Simulation summary

An H atom (neighbours Zn at 1.72 Å (which has 4 O), In at 1.96 Å (5 O); nearest O at 2.58 and 2.58 Å) at an O vacancy holding one H (charge +1; as H on metal; the missing O was bonded to 2 Ga and 1 Zn; nearest metals Ga at 1.8 Å, Ga at 2.0 Å, Zn at 2.7 Å, Zn at 2.9 Å and Zn at 3.2 Å) in amorphous phase of InGaZnO4 (3 K/ps quench) was studied in r2SCAN (remark: such values missed their lab check, which had only other elements; a learned potential made the glass), where its quadrupolar coupling C_Q(²H) equals 0.035 MHz and its η (EFG) equals 0.63.